DFT results

isolated TiO2(101) slab of 6 cation layers cleaved from bulk anatase (I41/amd), (2×1) slab cell, clean, 1 Al-for-Ti and 1 F-for-O substitutions per 39 Å² surface unit cell, dopants in the surface cation plane; r2SCAN+rVV10 (remark: this method missed its lab check); segregation energy from the film's middle (negative if favorable) -0.230 eV per Al
a free-standing (101) film of 6 cation layers cut from tetragonal (P42/nmc) ZrO2, indexed on a 3.6 × 3.6 × 5.2 Å cell, 1×2 cell, bare, doped with 2 Al for Zr and 1 O vacancy per 91 Å² cell, dopants in the second cation layer; r2SCAN on r2SCAN+rVV10 geometries (remark: the same calculation in r2SCAN+rVV10 missed its lab check; includes a move of the O vacancy to the surface); segregation energy from the film's middle (negative if favorable) -0.512 eV per Al